Q: What does DFT-LDA give for ZrCuSi2 (P4/nmm, no. 129)?
A: The energy of formation is -0.59 eV per atom.